Simulation summary

When gaseous NHMe (name: methylaminyl radical) is calculated with PBE0-D3(BJ)//ωB97X-D3(BJ) (remark: not checked against measurements), the IE_v is 10.41 eV, the adiabatic IE with rearrangement upon ionization is 6.10 eV, the vertical electron affinity is 0.12 eV and the anion VDE is 0.30 eV. We ran r2SCAN-D4//ωB97X-D3(BJ) on gaseous nHexNH2 (name: hexylamine) (remark: this method's mean absolute error is over its lab check's limit) and found that its IE_v is 8.85 eV. When gaseous ReO(NH2) (name: amidooxorhenium) is calculated with PBE0-D3(BJ)//ωB97X-D3(BJ) (remark: not checked against measurements), the IE_v is 7.88 eV, the adiabatic ionisation potential (AIP) is 7.85 eV and the vertical electron affinity is 1.13 eV. When gaseous VO2Cl (name: chlorodioxovanadium) is calculated with B2GP-PLYP-D3(BJ)//ωB97X-D3(BJ) (remark: not checked against measurements; the double hybrid and the other functionals disagree; spin-contaminated), the IE_v is 12.66 eV and the adiabatic ionisation potential (AIP) is 12.13 eV. We ran CCSD(T)//ωB97X-D3(BJ) on gaseous SnBr2 (name: tin dibromide) (remark: not checked against measurements) and found that its IE_v is 9.71 eV, its adiabatic ionisation potential (AIP) is 9.53 eV, its vertical electron affinity is 1.49 eV, its EA_adiab is 1.73 eV and its anion VDE is 1.83 eV. We ran CCSD(T)//ωB97X-D3(BJ) on gaseous Rh(SiH3)(CO)2 (name: dicarbonyl(silyl)rhodium) (remark: not checked against measurements) and found that its IE_v is 8.23 eV, its adiabatic ionisation potential (AIP) is 7.97 eV, its vertical electron affinity is 1.25 eV, its EA_adiab is 1.57 eV and its anion VDE is 1.76 eV. We ran PBE0-D3(BJ)//ωB97X-D3(BJ) on gaseous GaMe2(NH3) (name: amminedimethylgallium) (remark: not checked against measurements) and found that its IE_v is 6.00 eV, its adiabatic ionisation potential (AIP) is 4.89 eV, its vertical electron affinity is 0.10 eV, its adiabatic electron affinity (anion is a weakly bound complex of fragments) is 0.56 eV and its negative-ion vertical detachment energy (ion made up of loosely held fragments) is 1.39 eV. We ran PBE0-D3(BJ)//ωB97X-D3(BJ) on gaseous Ta(GeH3)Cl4 (name: tetrachloro(germyl)tantalum) (remark: not checked against measurements) and found that its IE_v is 9.38 eV, its adiabatic IE with rearrangement upon ionization is 8.09 eV, its vertical electron affinity is 1.99 eV, its EA_adiab is 2.36 eV and its anion VDE is 2.75 eV. When gaseous RuH2(PF3)4 (name: dihydridotetrakis(trifluorophosphine)ruthenium) is calculated with r2SCAN-D4//ωB97X-D3(BJ) (remark: not checked against measurements), the IE_v is 10.13 eV, the adiabatic ionisation potential (AIP) is 8.86 eV, the EA_adiab is 0.92 eV and the anion VDE is 3.55 eV. We ran PBE0-D3(BJ)//ωB97X-D3(BJ) on gaseous InCl3 (name: indium trichloride) (remark: not checked against measurements) and found that its IE_v is 11.40 eV, its adiabatic ionisation potential (AIP) is 10.82 eV, its vertical electron affinity is 1.20 eV, its EA_adiab is 2.45 eV and its anion VDE is 3.45 eV. We ran ωB97M-V//ωB97X-D3(BJ) on gaseous Ga(SiH3)2 (name: bis(silyl)gallium) (remark: not checked against measurements) and found that its IE_v is 7.07 eV, its adiabatic ionisation potential (AIP) is 6.16 eV, its vertical electron affinity is 1.16 eV, its EA_adiab is 1.92 eV and its anion VDE is 2.53 eV. We ran CCSD(T)//ωB97X-D3(BJ) on gaseous CrI (name: chromium monoiodide) (remark: not checked against measurements; includes a large, rough spin-orbit shift) and found that its IE_v is 7.94 eV and its adiabatic ionisation potential (AIP) is 7.91 eV. We ran B2GP-PLYP-D3(BJ)//ωB97X-D3(BJ) on gaseous Si(CF3)2 (name: bis(trifluoromethyl)silicon) (remark: not checked against measurements) and found that its IE_v is 10.46 eV, its adiabatic IE with rearrangement upon ionization is 7.76 eV, its vertical electron affinity is 2.04 eV and its anion VDE is 2.56 eV. We ran CCSD(T)//ωB97X-D3(BJ) on gaseous CoF(CO)2 (name: dicarbonylfluorocobalt) (remark: not checked against measurements) and found that its IE_v is 9.14 eV, its vertical electron affinity is 1.42 eV, its EA_adiab is 1.91 eV and its anion VDE is 2.06 eV. We ran CCSD(T)//ωB97X-D3(BJ) on gaseous IrBr(CO) (name: bromo(carbonyl)iridium) (remark: not checked against measurements) and found that its IE_v is 9.41 eV, its adiabatic ionisation potential (AIP) is 8.96 eV, its vertical electron affinity is 3.27 eV, its EA_adiab is 3.43 eV and its anion VDE is 3.52 eV. We ran r2SCAN-D4//ωB97X-D3(BJ) on gaseous Ru(CO)4(NCMe) (name: (acetonitrile)tetracarbonylruthenium) (remark: not checked against measurements) and found that its IE_v is 7.67 eV, its adiabatic ionisation potential (AIP) is 6.77 eV, its adiabatic electron affinity (anion is a weakly bound complex of fragments) is 1.61 eV and its negative-ion vertical detachment energy (ion made up of loosely held fragments) is 3.41 eV. When gaseous Al(vinyl)Cl2 (name: dichloro(vinyl)aluminium) is calculated with PBE0-D3(BJ)//ωB97X-D3(BJ) (remark: not checked against measurements), the IE_v is 10.60 eV, the adiabatic ionisation potential (AIP) is 9.69 eV, the EA_adiab is 0.97 eV and the anion VDE is 2.04 eV. When gaseous Zr(NH2)3 (name: triamidozirconium) is calculated with PBE0-D3(BJ)//ωB97X-D3(BJ) (remark: not checked against measurements), the IE_v is 5.81 eV, the adiabatic ionisation potential (AIP) is 5.72 eV, the EA_adiab is 0.03 eV and the anion VDE is 0.23 eV. When gaseous IrCl2(OH) (name: dichloro(hydroxo)iridium) is calculated with PBE0-D3(BJ)//ωB97X-D3(BJ) (remark: not checked against measurements; a ground state's spin is unsure), the IE_v is 9.12 eV, the adiabatic ionisation potential (AIP) is 9.01 eV, the vertical electron affinity is 2.07 eV and the EA_adiab is 2.84 eV. We ran ωB97M-V//ωB97X-D3(BJ) on gaseous AlH(NH3) (name: amminehydridoaluminium) (remark: not checked against measurements) and found that its IE_v is 6.85 eV and its adiabatic ionisation potential (AIP) is 6.59 eV. We ran PBE0-D3(BJ)//ωB97X-D3(BJ) on gaseous NEtMe2 (name: ethyldimethylamine) and found that its IE_v is 8.18 eV and its adiabatic ionisation potential (AIP) is 7.43 eV. We ran PBE0-D3(BJ)//ωB97X-D3(BJ) on gaseous PCl2(OiPr) (name: dichloro(isopropoxy)phosphine) (remark: not checked against measurements) and found that its IE_v is 9.83 eV, its adiabatic ionisation potential (AIP) is 8.90 eV, its EA_adiab is 0.88 eV and its anion VDE is 3.23 eV. When gaseous GaMe2(OH) (name: hydroxodimethylgallium) is calculated with PBE0-D3(BJ)//ωB97X-D3(BJ) (remark: not checked against measurements), the IE_v is 9.76 eV and the adiabatic ionisation potential (AIP) is 9.02 eV. When gaseous ZrF(NMe2) (name: (dimethylamido)fluorozirconium) is calculated with B2GP-PLYP-D3(BJ)//ωB97X-D3(BJ) (remark: not checked against measurements; a ground state's spin is unsure), the IE_v is 6.29 eV, the adiabatic ionisation potential (AIP) is 6.01 eV, the vertical electron affinity is 0.60 eV and the EA_adiab is 0.70 eV. When gaseous NbCl2 (name: niobium dichloride) is calculated with r2SCAN-D4//ωB97X-D3(BJ) (remark: not checked against measurements), the IE_v is 8.46 eV, the adiabatic ionisation potential (AIP) is 8.00 eV and the vertical electron affinity is 0.89 eV. We ran PBE0-D3(BJ)//ωB97X-D3(BJ) on gaseous Pt(MeCp)Me (name: methyl(methylcyclopentadienyl)platinum) (remark: not checked against measurements; a ground state's spin is unsure) and found that its IE_v is 7.33 eV, its adiabatic ionisation potential (AIP) is 6.75 eV, its vertical electron affinity is 0.87 eV and its EA_ad (rearranged anion structure) is 1.47 eV. We ran r2SCAN-D4//ωB97X-D3(BJ) on gaseous TaCpCl4 (name: tetrachloro(cyclopentadienyl)tantalum) (remark: not checked against measurements) and found that its IE_v is 9.30 eV, its adiabatic ionisation potential (AIP) is 9.03 eV, its vertical electron affinity is 1.92 eV, its EA_adiab is 2.19 eV and its anion VDE is 2.35 eV. When gaseous CH2FBr (name: bromofluoromethane) is calculated with B2GP-PLYP-D3(BJ)//ωB97X-D3(BJ), the IE_v is 10.90 eV and the adiabatic ionisation potential (AIP) is 10.73 eV. We ran r2SCAN-D4//ωB97X-D3(BJ) on gaseous Al(SiH3)3 (name: tris(silyl)aluminium) (remark: not checked against measurements) and found that its IE_v is 8.86 eV, its adiabatic ionisation potential (AIP) is 8.14 eV, its vertical electron affinity is 1.39 eV, its EA_adiab is 1.70 eV and its anion VDE is 2.25 eV. When gaseous MoPhCl5 (name: pentachloro(phenyl)molybdenum) is calculated with ωB97M-V//ωB97X-D3(BJ) (remark: not checked against measurements), the IE_v is 9.15 eV, the adiabatic IE with rearrangement upon ionization is 6.24 eV and the vertical electron affinity is 4.30 eV. We ran PBE0-D3(BJ)//ωB97X-D3(BJ) on gaseous MoMeCl2 (name: dichloro(methyl)molybdenum) (remark: not checked against measurements) and found that its IE_v is 8.58 eV, its adiabatic ionisation potential (AIP) is 8.36 eV, its vertical electron affinity is 1.39 eV, its EA_adiab is 2.04 eV and its anion VDE is 2.62 eV. When gaseous GaMe(dmae) (name: (2-dimethylaminoethoxo)(methyl)gallium) is calculated with PBE0-D3(BJ)//ωB97X-D3(BJ) (remark: not checked against measurements), the IE_v is 6.30 eV, the adiabatic ionisation potential (AIP) is 5.11 eV, the vertical electron affinity is 0.19 eV, the EA_adiab is 0.79 eV and the anion VDE is 1.34 eV.